Calculated properties

BaAlAu₂Zn (I4̄m2, #119) | DFT-PBEsol | density of states within about 0.2 eV of the Fermi level 0.531 states/eV per atom | shear modulus (Hill average) 16.38 GPa | Young's modulus (Hill average) 45.51 GPa | elastic constant C11 94.56 GPa | elastic constant C12 53.14 GPa | elastic constant C13 60.33 GPa
ScV₃O₆ (R3, #146) | SOGGA | density of states within about 0.2 eV of the Fermi level 0.650 states/eV per atom | spin polarisation near the Fermi level 94.77 % | largest spin moment on one atom 1.862 μB